a fit to the RPA's screening (on r²SCAN's bands) predicts that orthorhombic plumbous bromide has an inverse screening length of 1.19 Å⁻¹. a fit to the RPA's screening (on r²SCAN's bands) predicts that Cd4N2Te (space group R3) has an inverse screening length of 1.10 Å⁻¹. a fit to the RPA's screening (on r²SCAN's bands) predicts that KSbP2S6 (space group P21) has an inverse screening length of 1.23 Å⁻¹. a fit to the RPA's screening (on r²SCAN's bands) predicts that Tl2Hg3SeS3 (space group Cc) has an inverse screening length of 1.22 Å⁻¹. a fit to the RPA's screening (on r²SCAN's bands) predicts that chalcopyrite silver aluminum ditelluride has an inverse screening length of 1.16 Å⁻¹. a fit to the RPA's screening (on r²SCAN's bands) predicts that CuCa2LiP2 (space group Pnma) has an inverse screening length of 1.25 Å⁻¹. a fit to the RPA's screening (on r²SCAN's bands) predicts that β-GaS (space group P63/mmc) has an inverse screening length of 1.22 Å⁻¹. a fit to the RPA's screening (on r²SCAN's bands) predicts that ScAuK2I6 (space group P4/mmm) has an inverse screening length of 1.10 Å⁻¹. a fit to the RPA's screening (on r²SCAN's bands) gives AlInHgTe4 (space group I-4) an inverse screening length of 1.12 Å⁻¹. a fit to the RPA's screening (on r²SCAN's bands) gives Zn(SeCN)2 (zinc(II) selenocyanate) (space group P212121) an inverse screening length of 1.15 Å⁻¹. a fit to the RPA's screening (on r²SCAN's bands) predicts that KSn2Se4 (space group Cm) has an inverse screening length of 1.13 Å⁻¹. a fit to the RPA's screening (on r²SCAN's bands) gives ZnNa2GeS4 (space group I-4) an inverse screening length of 1.18 Å⁻¹. a fit to the RPA's screening (on r²SCAN's bands) predicts that ZnK2GeS4 (space group I-4) has an inverse screening length of 1.21 Å⁻¹. a fit to the RPA's screening (on r²SCAN's bands) predicts that BaCaCl8 (space group C2/m) has an inverse screening length of 1.24 Å⁻¹. a fit to the RPA's screening (on r²SCAN's bands) predicts that BiAgSCl2 (space group Cmcm) has an inverse screening length of 1.26 Å⁻¹. a fit to the RPA's screening (on r²SCAN's bands) predicts that In2CdSiP4 (space group I-42m) has an inverse screening length of 1.21 Å⁻¹. a fit to the RPA's screening (on r²SCAN's bands) predicts that Ba4Ti3GeO12 (space group R3m) has an inverse screening length of 1.44 Å⁻¹. a fit to the RPA's screening (on r²SCAN's bands) predicts that Cs2CaGeCl6 (space group Fm-3m) has an inverse screening length of 1.23 Å⁻¹. a fit to the RPA's screening (on r²SCAN's bands) gives Ga6S7 (space group P-3m1) an inverse screening length of 1.23 Å⁻¹. a fit to the RPA's screening (on r²SCAN's bands) gives PbICl3 (space group C2/m) an inverse screening length of 1.18 Å⁻¹. a fit to the RPA's screening (on r²SCAN's bands) gives NaHTe (space group R3m) an inverse screening length of 1.08 Å⁻¹. a fit to the RPA's screening (on r²SCAN's bands) predicts that ZnBa2Sb2 (space group Ibam) has an inverse screening length of 1.14 Å⁻¹. a fit to the RPA's screening (on r²SCAN's bands) predicts that CaMgZnN2 (space group P3m1) has an inverse screening length of 1.36 Å⁻¹. a fit to the RPA's screening (on r²SCAN's bands) gives Na2CsPS4 (space group Pmn21) an inverse screening length of 1.20 Å⁻¹. a fit to the RPA's screening (on r²SCAN's bands) gives ZnAg2TeI2 (space group Pmn21) an inverse screening length of 1.18 Å⁻¹. a fit to the RPA's screening (on r²SCAN's bands) predicts that BeCsI3 (space group Immm) has an inverse screening length of 1.16 Å⁻¹. a fit to the RPA's screening (on r²SCAN's bands) predicts that α-BIBO (space group C2) has an inverse screening length of 1.36 Å⁻¹. a fit to the RPA's screening (on r²SCAN's bands) predicts that BeF2 (beryllium difluoride) (space group I-43m) has an inverse screening length of 1.39 Å⁻¹. a fit to the RPA's screening (on r²SCAN's bands) predicts that Cd2CaAs2 (space group P-3m1) has an inverse screening length of 1.23 Å⁻¹. a fit to the RPA's screening (on r²SCAN's bands) predicts that CsAgCl2 (space group Cmcm) has an inverse screening length of 1.28 Å⁻¹. a fit to the RPA's screening (on r²SCAN's bands) gives Bi3KO4I2 (space group Cm) an inverse screening length of 1.23 Å⁻¹. a fit to the RPA's screening (on r²SCAN's bands) gives InSbBr6 (space group C2) an inverse screening length of 1.16 Å⁻¹.